First-principles data

Task: estimate the r²SCAN result for an O atom (bonded to 1 In, 2 Ga and 1 Zn at 1.90 to 2.34 Å) in amorphous InGaZnO4 cooled from the melt at 3 K/ps (pristine structure from quench run 7) (remark: such values missed their lab check; a learned potential made the glass).
Answer: ¹⁷O quadrupolar coupling constant C_Q -0.82 MHz and η_Q 0.43